{"compound": "Mn_5 cluster on monolayer MoTe2", "system": "lowest-energy geometry found, no chemical reaction with the support", "method": "PBEsol", "remark": "the same calculation in r2SCAN+rVV10 missed its lab check; an atom lies within the surface; includes the cost of raising sunken adatoms to the surface; rests on an intact structure that is metastable against reacting with the surface; a cluster changed between flat and heaped in this method; its magnetic state differs between methods; the flat form isn't level", "−E_form per atom of the adsorbed cluster, relative to isolated adatoms (positive = stable) [eV]": -1.07, "E_(N−1) + E1 − EN (adsorbed clusters and isolated adatom) [eV]": -0.13}
{"compound": "near-interface Se vacancy with one extra F atom in the a-Al2O3/1L WSe2 stack", "system": "within 1L WSe2, 1.6 Å away from interface no. 1", "method": "TASK", "remark": "one site in one model; shallow levels aren't counted; includes a wider rearrangement of the stack", "charge state of lowest formation energy for EF at the WSe2 monolayer VBM [e]": 1, "q_stable (EF = E_CBM of monolayer WSe2) [e]": -2}
{"compound": "SiH3SiH2 adsorbed on Si-terminated tetragonal MoSi2(112) precovered with 2.4 (CH3)3CN per nm²", "system": "1.65 nm² cell", "method": "RPBE//rev-vdW-DF2", "remark": "the same calculation in rev-vdW-DF2 missed its lab check on clean surfaces; the clean surface's cell may differ in width", "coverage-induced change in adsorption energy from the clean surface (positive if weaker) [eV]": 0.99}
{"compound": "an O vacancy near the interface of monoclinic ZrO2(001) on amorphous SiO2", "system": "6.2 Å into the amorphous SiO2 from interface 2, at a site bonded to 2 Si", "method": "HSE06", "remark": "one site in one model; a metastable level; includes a wider rearrangement of the stack; this method missed its lab check; includes rebonding", "ε_vert(0→+1) − E_VBM(monoclinic ZrO2) [eV]": 0.07, "structural relaxation energy after vertical charging, q = 0 to q = +1 [eV]": 2.19, "1D configuration coordinate offset ΔQ, charge states +1/0 [amu^½ Å]": 18.4}
{"compound": "antipolar orthorhombic (Pbca) ZrO2 with N on 3.12% of the anion sites and H on 3.12% of the anion sites", "system": "Zr32O60N2H2 periodic cell, no epitaxial constraint, relaxed lattice", "method": "r2SCAN+rVV10", "CN_eff(Zr)": 6.8, "average bond length lav of Zr [Å]": 2.150, "CN_eff(O)": 3.4, "average bond length lav of O [Å]": 2.148, "CN_eff(N)": 4.0, "average bond length lav of N [Å]": 2.129}
{"compound": "the reactant complex of the gas-phase ligand exchange HfHCl3 + AlH3 → HfH2Cl2 + AlH2Cl", "system": "singlet", "method": "ωB97X-D3(BJ)", "MBO of the extra H–Al bond between the two reactants": 0.59, "sum of Hirshfeld atomic charges Σq over the fragment from reactant 1 [e]": -0.13}
{"compound": "bare Ta(110)", "system": "ordered monolayer of the phosphonic acid C6H6F9O3P (R-PO(OH)2 → RPO3H* + ½ H2, R = 1H,1H,2H,2H-perfluorohexyl), 3.72 molecules per nm², 2 per cell", "method": "rev-vdW-DF2", "remark": "this kind of calculation missed its lab check", "SAM thickness (uncoated surface's top atom to molecules' top atom, H atoms excluded) [Å]": 11.2}
{"compound": "gaseous Ni(CO)2(OH2)", "system": "name: aquadicarbonylnickel", "method": "G0W0@ωB97X-D3(BJ)//ωB97X-D3(BJ)", "remark": "not checked against measurements", "IE of occupied level 1, numbered from the top with degenerate levels merged [eV]": 7.3, "IE of occupied level 2, numbered from the top with degenerate levels merged [eV]": 7.4, "IE of occupied level 3, numbered from the top with degenerate levels merged [eV]": 7.5, "IE of occupied level 4, numbered from the top with degenerate levels merged [eV]": 7.6, "IE of occupied level 5, numbered from the top with degenerate levels merged [eV]": 7.9, "IE of occupied level 6, numbered from the top with degenerate levels merged [eV]": 14.2}
{"compound": "freestanding rutile-type GeO2 (P42/mnm) nanosheet with (110) faces and a thickness of 4 cation layers", "system": "4 adsorbed HF per face in a 2×1 cell (36 Å²)", "method": "r2SCAN+rVV10", "remark": "not checked against measurements", "surface energy γ (mean of both faces, relative to the crystal and free HF at 0 K) [J m⁻²]": -0.79, "relative energy (bulk P42/mnm rutile plus free HF at 0 K taken as zero) [meV per cation]": -220.2, "binding energy per adsorbed HF relative to the pristine film (negative for favorable binding) [eV]": -1.235}
{"compound": "polar orthorhombic (Pca21) ZrO2 with Ti on 12.5% of the cation sites", "system": "(001) film at 0% biaxial strain, one quasi-random Zr28Ti4O64 cell, uniform polarization reversal with oxygen crossing the cation planes, through Pbcm", "method": "r2SCAN+rVV10", "remark": "not checked against measurements", "polarisation switching barrier [meV per formula unit]": 107.1, "energy of the switched state relative to the initial state, with the dopant sites unchanged [meV per formula unit]": 0.3, "Psp (half the switching charge along c) [μC cm⁻²]": 71.2}
{"compound": "monoclinic HfO2(001) on amorphous SiO2", "system": "O atom (bonded to 4 Hf at 2.08 to 2.42 Å; 2.1 Å from the defect's centre; 5.3 Å into the monoclinic HfO2 from the interface) at an O vacancy (charge +2; 5.9 Å into the monoclinic HfO2 from the interface) in a stack", "method": "r2SCAN ΔSCF on HSE06 geometries", "remark": "atoms' shifts narrowly missed their lab check; one small model of the interface", "O 1s CLS vs. the same atom with the defect absent [eV]": 0.88}
{"compound": "copper (Cu)", "space_group": "Fm-3m, cubic", "system": "bromine in an interstitial position, competing low-energy geometry, Br–Cu coordination number 7, d(Br–nearest ideal Cu site) = 1.57 Å", "method": "r2SCAN+rVV10 on rescaled r2SCAN geometries", "remark": "not checked against measurements; the small cell strains the interstitial, raising its energy", "ΔE vs. r2SCAN ground-state site (Br coordinated by 6 Cu, off-site host Cu), excl. ZPE [eV]": 0.06}
{"compound": "Ge–O bond-breaking reaction in acid hydrolysis of SiGe oxide with H3O⁺(aq), modeled by the Ge(OH)3-OSiH3 cluster", "system": "associative pathway, 2 additional explicit waters, etchant concentration 1 mol/L", "method": "ωB97M-V/SMD//B3LYP-D4", "remark": "this method missed its lab check; the change with temperature is unreliable; probably too high, as the hydronium must stay beside the bond", "Gibbs free energy of activation ΔG‡ at 80 °C for the greatest climb from the reactants or any previously reached minimum [kJ/mol]": 66.4, "per-bond log10 TST rate (rate in s⁻¹) for 1 M etchant at T = 80 °C": 3.0, "Gibbs free energy of activation ΔG‡ at 160 °C for the greatest climb from the reactants or any previously reached minimum [kJ/mol]": 82.0, "per-bond log10 TST rate (rate in s⁻¹) for 1 M etchant at T = 160 °C": 3.1}
{"compound": "amorphous In-Ga-Zn oxide (In:Ga:Zn = 10:1:1)", "system": "In atom (bonded to 6 O; 3.70 Å from the defect) at an O vacancy holding one H (charge -1; as H on metal; the missing O was bonded to 3 In and 1 Zn; nearest metals In at 2.1 Å, In at 2.1 Å, Zn at 2.2 Å, In at 2.6 Å and Zn at 3.7 Å)", "method": "r2SCAN", "remark": "not checked against measurements; a learned potential made the glass; it may ionize in a larger cell; metals trap two of the electrons, and in HSE06 such forms are almost never as stable as charge +1; without the cell's charged background, about 0.2 eV higher per unit of positive charge; with the core hole its sign may differ", "In 1s binding energy shift without final-state effects, relative to the In average in the defect-free film [eV]": -0.25, "defect-induced initial-state shift in the In 1s binding energy of the same atom [eV]": 0.19}
{"compound": "vacancy-compensated Gd-doped Pca2₁ HfO2, Gd on 6.25% of cation sites and vacancies on 1.56% of O sites", "system": "(111)-oriented film at -1% biaxial strain, single Hf30Gd2O63 special quasirandom structure, lowest unconstrained polarization-switching path found for 32 formula units", "method": "r2SCAN", "remark": "not checked against measurements", "polarisation switching barrier [meV per formula unit]": 36.8}
{"compound": "silicon carbide (SiC)", "space_group": "F-43m, cubic", "system": "Nb_Si substitutional defect at a 30° Shockley partial with C core, Burgers vector 1/6⟨112⟩, line along ⟨110⟩, glide plane (111), core structure: glide set, with its core atoms paired along the line, one defect per 12.3 Å of line", "method": "HSE06 on r2SCAN geometries", "remark": "the same calculation in r2SCAN missed its lab check in Si", "defect–dislocation binding energy for q = +1, positive for attraction [eV]": 0.94}